BEEF-vdW gives monoclinic Ga4Ba2TeSe7 in Pm, no. 6 a volume of 32 Å³/atom.

r²SCAN predicts that Ba2Al4Si3As in P-4m2 has a volume of 22 Å³/atom.

DFT-LDA gives hexagonal Ni2Cr in P6_3/mmc, no. 194 a volume of 10 Å³/atom.

DFT-LDA gives hexagonal Ti6BAs2 in P-62m, no. 189 a volume of 14 Å³/atom.

r²SCAN+D3(BJ)-ATM predicts that rhombohedral Sb4S3SeTe2 in R3m, no. 160 has a volume of 27 Å³/atom.

GGA-PBEsol gives tetragonal Mg2SeTe in I-42d, no. 122 (1.5 GPa) a volume of 29 Å³/atom.

WC predicts that tetragonal ScMgNO in P4/mmm, no. 123 has a volume of 10 Å³/atom.

GGA-PBEsol gives orthorhombic Hg4MgSeTe4 in Imm2, no. 44 (2 GPa) a volume of 31 Å³/atom.